DFT results

Calculations on AlGa3O4 (P1, #1) with DFT-PBEsol yield a cell volume per atom of 15.2 Å3/atom.
Calculations on ZrTiZn (I4mm, #107) with r2SCAN+SOC yield a cell volume per atom of 18.2 Å3/atom.